Simulation summary

Task: estimate the LAK on r2SCAN geometries result for a Ga atom (bonded to 4 O; 3.52 Å from the defect) at an O vacancy (charge +2; the missing O was bonded to 2 Ga; nearest metals Ga at 2.2 Å, Ga at 2.7 Å, Ga at 2.9 Å, In at 3.4 Å and In at 3.5 Å) in amorphous In-Ga oxide (In:Ga = 1:2) (remark: such values missed their lab check; a learned potential made the glass).
Answer: quadrupole coupling C_Q of ⁷¹Ga -15.5 MHz

Q: What does r2SCAN on HSE06 geometries give for Au_Zr in monoclinic ZrO₂ [P2₁/c] (charge -2, spin 1/2, about C1 symmetry, nucleus: O with 4 Zr at 2.11 to 2.28 Å, 4.49 Å from the atom with the most spin) (remark: in a test radical the isotropic part was over 25% off the all-electron value)?
A: The isotropic ¹⁷O hyperfine coupling a is -5.51 MHz and the axial ¹⁷O hyperfine coupling b (A∥ = a + 2b) is -1.83 MHz.

Task: estimate the r2SCAN-D4//ωB97X-D3(BJ) result for the pre-reactive complex for gas-phase ligand exchange between Rh(CH₃)Cl₂ and Al(CH₃)₃ to form Rh(CH₃)₂Cl and Al(CH₃)₂Cl (triplet) (remark: not checked against measurements).
Answer: enthalpy at 298 K relative to the separated reactants -67.1 kJ/mol

Q: What does optB88-vdW//rev-vdW-DF2 give for CH₃CHCH₂N(CH₃)CH₃ surface species on a Ni₂Al₃(101̄1) slab with aluminum termination (remark: the same calculation in rev-vdW-DF2 missed its lab check)?
A: The formation energy (against CH4(g), NH3(g) and H2(g)) is 2.35 eV.

Q: What does DFT-PBEsol give for the band of the bend of OH bonded to Si (mixed with the Si-O stretch of OH bonded to Si; one mode per cell) at the reacting site after the step O-H* + Hf(MeCp)2Me(OMe) → O-Hf(MeCp)2Me* + MeOH on α-cristobalite SiO₂(101) surface with 4.9 single silanol groups per nm² (1.6 nm² cell) (remark: such values missed their lab check in r2SCAN+rVV10; the product may have lower forms)?
A: The harmonic wavenumber is 895 cm-1.

Task: estimate the r2SCAN+rVV10 result for a single W adatom on two layers of pseudomorphic Zn on Cu(100) (remark: this method missed its lab check on metal adatoms; a lower site may have been missed; probably depends on the cell's size; functionals disagree on its spin; the added element's arrangement is assumed; one such structure, met by chance).
Answer: adsorption energy from the free atom, once it has entered or rearranged the surface -6.520 eV

Task: estimate the BEEF-vdW on rescaled rev-vdW-DF2 geometries result for a single Si_Ti substitution 2.2 Å below the (100) surface of TiN (remark: the same calculation in rev-vdW-DF2 missed its lab check on pure metals; run without spin, though it may be magnetic; reference state: run without spin, though it may be magnetic).
Answer: segregation energy (from the like site 4.2 Å deep, negative if this site is favored) 0.12 eV

Task: estimate the r2SCAN+rVV10 result for a surface Pd atom (bonded to 9 Pd, and to O of the adsorbate; 0.1 Å above the adsorbate-free surface's top heavy atom) beside intact adsorbed EtOH on bare Pd(111) (coverage 0.95 per nm²).
Answer: shortest bond length Pd-Pd 2.76 Å, longest bond length Pd-Pd 2.79 Å and bond length Pd-O (to the adsorbate) 2.30 Å